Calculated properties

Task: estimate the r²SCAN result for Sr2ZrGeO6 (space group Fm-3m).
Answer: crystallographic density Dx 5.81 g/cm³, decomposition energy ΔEd (compound minus competing phases) 5 meV/atom and cohesion energy 6.07 eV atom⁻¹